Computed values

A neutral Sn vacancy in Pd8InSn2 [Immm] (33-atom cell) was studied in DFT-r2SCAN, where its mean outward relaxation of the nearest neighbours around the defect equals -0.090 Å and its largest displacement of a host atom equals 0.191 Å. A neutral scandium vacancy defect (Vac_Sc) (next to 4 Sc and 8 Y) in Y5Sc3 [P4mm] (32-atom cell) was studied in DFT-r2SCAN, where its mean outward relaxation of the nearest neighbours around the defect equals 0.039 Å and its largest displacement of a host atom equals 0.105 Å. A neutral gallium vacancy defect (Vac_Ga) (site 4 of 4) in Ga4AlBP6 [P3m1] (48-atom cell) was studied in DFT-r2SCAN, where its mean outward relaxation of the nearest neighbours around the defect equals -0.132 Å and its largest displacement of a host atom equals 0.154 Å. Within DFT-r2SCAN, a neutral lanthanum vacancy defect (Vac_La) in La2NiIn10 [I4/mmm] (26-atom cell) is found to have a mean outward relaxation of the nearest neighbours around the defect of -0.011 Å and a largest displacement of a host atom of 0.117 Å. A neutral zinc-on-arsenic antisite (Zn_As) in Pt5ZnAs [P4/mmm] (28-atom cell) was studied in DFT-r2SCAN, where its mean outward relaxation of the nearest neighbours around the defect equals 0.010 Å and its largest displacement of a host atom equals 0.014 Å. Within DFT-PBEsol, a neutral cobalt-on-silicon antisite (Co_Si) (site 4 of 4) in Co3NiSi8 [C2/m] (36-atom cell) is found to have a mean outward relaxation of the nearest neighbours around the defect of -0.016 Å and a largest displacement of a host atom of 0.050 Å. A neutral silicon vacancy defect (Vac_Si) in Cs2SiH6 [P-3m1] (54-atom cell) was studied in DFT-r2SCAN, where its mean outward relaxation of the nearest neighbours around the defect equals -0.403 Å and its largest displacement of a host atom equals 2.321 Å. Within DFT-r2SCAN, a neutral magnesium-on-strontium antisite (Mg_Sr) in SrCaMgPSb [Cc] (30-atom cell) is found to have a mean outward relaxation of the nearest neighbours around the defect of -0.097 Å and a largest displacement of a host atom of 0.273 Å. Within DFT-r2SCAN, a neutral sulfur vacancy defect (Vac_S) in Sc3S2 [R-3m] (35-atom cell) is found to have a mean outward relaxation of the nearest neighbours around the defect of -0.030 Å and a largest displacement of a host atom of 0.081 Å. A neutral niobium-on-zirconium antisite (Nb_Zr) (site 4 of 4) in Zr4TiNbN6 [P3m1] (48-atom cell) was studied in DFT-r2SCAN, where its mean outward relaxation of the nearest neighbours around the defect equals 0.008 Å. Within DFT-r2SCAN, a neutral gold vacancy defect (Vac_Au) (4-fold site) in Ca2Au3InAl4 [P-4m2] (30-atom cell) is found to have a mean outward relaxation of the nearest neighbours around the defect of 0.117 Å and a largest displacement of a host atom of 0.164 Å. Within DFT-r2SCAN, a neutral Ga vacancy (site 5 of 5) in Y2PdGa7 [P-4m2] (30-atom cell) (remark: doubtful: a label or description may not fit the structure that was computed) is found to have a mean outward relaxation of the nearest neighbours around the defect of -0.549 Å. Within DFT-r2SCAN, a neutral In-on-As antisite (site 2 of 4) in InGa3As4 [P3m1] (32-atom cell) is found to have a mean outward relaxation of the nearest neighbours around the defect of 0.116 Å and a largest displacement of a host atom of 0.209 Å. A neutral I vacancy in YHBrI [P-6m2] (32-atom cell) was studied in rev-vdW-DF2, where its mean outward relaxation of the nearest neighbours around the defect equals -0.042 Å and its largest displacement of a host atom equals 0.093 Å. A neutral Ag vacancy in Nb3Mo3AgAl [R3] (32-atom cell) was studied in DFT-r2SCAN, where its mean outward relaxation of the nearest neighbours around the defect equals -0.053 Å and its largest displacement of a host atom equals 0.292 Å. A neutral oxygen vacancy defect (Vac_O) (site 5 of 5) in ZnMnSiO5 [P-1] (32-atom cell) was studied in DFT-r2SCAN (remark: not the ground state), where its mean outward relaxation of the nearest neighbours around the defect equals -0.116 Å and its largest displacement of a host atom equals 1.600 Å. A neutral indium vacancy defect (Vac_In) in Pd4Au3In2 [C2/m] (36-atom cell) was studied in DFT-r2SCAN, where its mean outward relaxation of the nearest neighbours around the defect equals -0.039 Å and its largest displacement of a host atom equals 0.130 Å. A neutral platinum vacancy defect (Va_Pt) (site 1 of 4) in V2Pt9Zn [P4/mmm] (48-atom cell) was studied in DFT-r2SCAN, where its mean outward relaxation of the nearest neighbours around the defect equals -0.050 Å and its largest displacement of a host atom equals 0.098 Å. A neutral scandium vacancy defect (Vac_Sc) in discandium carbide [R-3m] (36-atom cell) was studied in DFT-r2SCAN, where its mean outward relaxation of the nearest neighbours around the defect equals 0.233 Å and its largest displacement of a host atom equals 0.255 Å. A neutral sulfur vacancy defect (Vac_S) (8-fold site) in Cu4TlS3 [P4/mmm] (32-atom cell) was studied in DFT-r2SCAN, where its mean outward relaxation of the nearest neighbours around the defect equals -0.208 Å and its largest displacement of a host atom equals 0.219 Å. Within DFT-r2SCAN, a neutral chromium vacancy defect (Vac_Cr) in K2PbCr2O8 [R-3m] (26-atom cell) is found to have a mean outward relaxation of the nearest neighbours around the defect of -0.557 Å and a largest displacement of a host atom of 1.459 Å. Within DFT-r2SCAN, a neutral arsenic-on-silicon antisite (As_Si) (site 1 of 2) in Y8Si5As [I-4] (28-atom cell) is found to have a mean outward relaxation of the nearest neighbours around the defect of 0.016 Å and a largest displacement of a host atom of 0.024 Å. Within DFT-r2SCAN, a neutral titanium vacancy defect (Vac_Ti) (6-fold site) in Ti3PtC2 [P6_3/mmc] (48-atom cell) is found to have a mean outward relaxation of the nearest neighbours around the defect of 0.094 Å and a largest displacement of a host atom of 0.096 Å. A neutral nitrogen vacancy defect (Vac_N) in ordered Hf0.5Ti0.5N [I4_1/amd] (32-atom cell) was studied in DFT-r2SCAN, where its mean outward relaxation of the nearest neighbours around the defect equals 0.029 Å and its largest displacement of a host atom equals 0.067 Å.